When the reaction W(CH₃)₆(g) + 8/3 Si₃H₈(g) → WSi₂(s) + 6 SiH₃CH₃(g) + 5/3 H₂(g) is calculated with CCSD(T) with measured sublimation enthalpies and rev-vdW-DF2's formation energy of the solid, the ΔH_rxn(298 K) is -8.46 eV. When neodymium-doped ZrO₂, antipolar orthorhombic phase (Pbca), 6.25% of cation sites doped, 1.56% of oxygen sites vacant as compensation (epitaxially strained to the (111) plane of the polar phase at 0% biaxial strain, in its own lowest-energy orientation, single Zr₃₀Nd₂O₆₃ SQS) is calculated with PBEsol (remark: not checked against measurements), the smallest pseudocubic lattice constant is 5.052 Å, the intermediate pseudocubic lattice parameter is 5.107 Å and the long-axis lattice parameter of the pseudocubic cell is 5.270 Å. When a manganese interstitial (Mnᵢ) in Ge (germanium) (at the measured lattice, charge +2, spin 5/2, about Td symmetry, nucleus: Ge with 4 Ge at 2.45 to 2.52 Å and 1 Mn at 2.58 Å, 2.58 Å from the atom with the most spin, mean of 4 alike) is calculated with DD-PBE0 on HSE06 geometries, the N↑ − N↓ in the atom's Voronoi cell is 0.049 electrons. When a Ge atom (bonded to 3 Si at 2.40 to 2.48 Å; 2.0 Å from the defect's centre; 7.4 Å into the Si0.75Ge0.25 from the Si0.75Ge0.25/SiO2 interface at the channel's lower face) at a Si vacancy (charge -1; spin moment 1 μB; 7.3 Å into the Si0.75Ge0.25 from the Si0.75Ge0.25/SiO2 interface at the channel's upper face) in a stack of HfO2/SiO2 on Si0.75Ge0.25(001) strained to Si is calculated with r2SCAN ΔSCF on HSE06 geometries (remark: atoms' shifts narrowly missed their lab check; one small model of the interface; the alloy is an ordered stand-in; the mean of any spin-split line), the Ge 2p CLS vs. the same atom with the defect absent is -0.96 eV. We ran PBEsol on HSE06 geometries on nickel replacing tin (Ni_Sn) in rutile tin dioxide (charge +1, spin 1/2, about C2v symmetry, nucleus: Ni with 6 O at 1.85 to 1.93 Å, part of the defect, 1.93 Å from the atom with the most spin) and found that its N↑ − N↓ in the atom's Voronoi cell is 0.005 electrons. When the reaction of Ga(C₂H₅)₂(NH₂) with NH₃ to form Ga(C₂H₅)(NH₂)₂ and C₂H₆ in the gas phase is calculated with transition-state theory with Eckart tunneling on PW6B95-D3(BJ)//ωB97X-D3(BJ) (remark: the same calculation in ωB97M-V missed its lab check on rates), the log₁₀[k∞(100 °C)/(cm³ molec⁻¹ s⁻¹)] is -25.7, the log₁₀[k∞(200 °C)/(cm³ molec⁻¹ s⁻¹)] is -23.2, the log₁₀[k∞(300 °C)/(cm³ molec⁻¹ s⁻¹)] is -21.4 and the log₁₀[k∞(400 °C)/(cm³ molec⁻¹ s⁻¹)] is -20.1. We ran r2SCAN on Hf on Al's site in NbAl3 in I4/mmm (the lowest of the inequivalent sites) and found that its Hf Bader charge is 0.84 e, its local magnetic moment on Hf is 0 μ_B, its Ω_rel is 8.5 Å^3, its nearest Hf–Nb separation is 2.81 Å and its nearest Hf–Al separation is 2.90 Å. We ran LAK on r2SCAN geometries on an O atom (bonded to 1 In and 2 Ga; 3.35 Å from the defect) at an O vacancy holding one H (charge -1; as H on metal; the missing O was bonded to 1 In, 1 Ga and 1 Zn; nearest metals Zn at 1.9 Å, Ga at 1.9 Å, In at 2.2 Å, Ga at 3.2 Å and In at 3.7 Å) in amorphous indium gallium zinc oxide with an atomic ratio of In:Ga:Zn = 3:2:1 (remark: such values missed their lab check; a learned potential made the glass; metals trap two of the electrons, and in HSE06 such forms are almost never as stable as charge +1) and found that its ¹⁷O quadrupole coupling C_Q (eQV_zz/h) is 4.87 MHz.